rev-vdW-DF2 predicts that the reaction Ru(CH3)Cp(CO)* → RuCp(CO)* + CH3* on Ru(0001) has a breaking Ru-C bond distance at the TS of 2.56 angstrom, a magnitude of the imaginary frequency at the transition state in the rigid-slab approximation of 119 1/cm, a q$_{ads}$(TS), net Bader charge of -0.32 e and a zero-point energy correction to the forward activation energy of -0.04 eV. r2SCAN gives Hf$_{0.5}$Zr$_{0.5}$O$_2$:Ce (6.25 cat%) in the monoclinic P21/c phase (epitaxially strained to the (111) plane of the polar phase at +2% biaxial strain, in its own lowest-energy orientation, single Hf$_{15}$Zr$_{15}$Ce$_2$O$_{64}$ SQS) (remark: not checked against measurements) a smallest pseudocubic lattice constant of 4.998 angstrom, a b$_{pc}$ (a$_{pc}$ ≤ b$_{pc}$ ≤ c$_{pc}$) of 5.155 angstrom and a longest edge of the pseudocubic cell of 5.353 angstrom. transition-state theory on RPBE//r2SCAN+rVV10 predicts that the reaction O-H* + O-InMe2* → (O)2InMe* + CH4 (later ligand exchange; following O-H* + InMe3 → O-InMe2* + CH4; the grafted In is bonded to one O and one OH of the surface) on α-Al$_2$O$_3$(0001), hydroxylated, 15.3 bridging OH groups/nm² (1.37 nm² surface cell) (remark: r2SCAN+rVV10 missed its lab check on barriers) has a log10 of the rate constant in s⁻¹ at 100 °C of -0.8, a log10 of the rate constant in s⁻¹ at 200 °C of 2.1, a log10 of the rate constant in s⁻¹ at 300 °C of 4.0 and a log10 of the rate constant in s⁻¹ at 400 °C of 5.3. DD-PBE0 gives interstitial O in amorphous In-Ga-Zn oxide (In:Ga:Zn = 2:1:3) (at a site where it rests at charge 0 as a peroxide ion, with O bonded to Zn at 2.01 Å, Zn at 2.01 Å, Zn at 2.05 Å, and O bonded to Zn at 1.92 Å, In at 2.20 Å, Fermi level at the conduction band minimum, against ½O2) (remark: a learned potential made the glass; not checked against measurements, and a related check on crystals missed; a single hole may be bound too weakly; one site in one model) a formation energy in charge state -1 of -0.04 eV. ωB97M-V/SMD//B3LYP-D4 gives TS1 for Ga-O cleavage of Ga(OH)$_2$(H$_2$O)-OGa(OH)$_2$(H$_2$O) (Ga$_2$O$_3$ cluster model) by aqueous F⁻ (3 further explicit waters, etchant at 1 mol/L, a path on which the metal first binds the new group; at this point: Ga-F forms) a WBI of the Ga–O bond to the leaving group of 0.51, an IAO charge on the central Ga atom of 1.35 e, a net atomic charge of the leaving O from IAO population analysis of -0.83 e and a Wiberg bond index of the forming Ga–F bond of 0.15. LAK on r2SCAN geometries gives a Zn atom (neighbours O at 1.88, 1.99 and 2.05 Å; H at 1.66 Å; nearest metal In at 3.01 Å; 1.66 Å from the defect) at an O vacancy holding one H (charge +1; as H on metal; the missing O was bonded to 3 In and 1 Zn; nearest metals Zn at 1.8 Å, In at 2.1 Å, In at 2.4 Å, In at 2.5 Å and Ga at 3.6 Å) in amorphous InGaZnO4 (remark: such values missed their lab check; a learned potential made the glass) a ⁶⁷Zn quadrupole coupling constant (C_Q) of -20.9 MHz and an electric field gradient asymmetry parameter of 0.77. r2SCAN ΔSCF on HSE06 geometries gives a Si atom (bonded to 4 O at 1.58 to 1.63 Å; 3.4 Å from the defect's centre; 1.5 Å into the amorphous SiO2 from the interface) at Ti on Hf's site (charge 0; 0.4 Å into the amorphous HfO2 from the interface) in a stack of a-HfO$_2$/a-SiO$_2$ stack (remark: atoms' shifts narrowly missed their lab check; one small model of the interface; the frozen core made Si's shifts 12% too large in test molecules) a XPS binding-energy shift of Si 2p from the same atom's defect-free value of -0.16 eV. rev-vdW-DF2//r2SCAN+rVV10 predicts that the reaction O-H* + NbF5 → O-NbF4* + HF (first ligand exchange) on (101) surface of α-cristobalite SiO$_2$ with 4.9 Q³ silanols per nm² (1.63 nm² supercell) (remark: not checked against measurements) has a reactant adsorption energy (negative if bound) of -1.06 eV, a reaction energy from separated reactants to separated products of 0.02 eV, an overall reaction energy at the most favourable site found (isolated reactants → isolated products) of -0.49 eV, an energy of the adsorbed products relative to the separated reactants, prior to desorption of -0.91 eV and a desorption energy of the gaseous byproduct of 0.92 eV.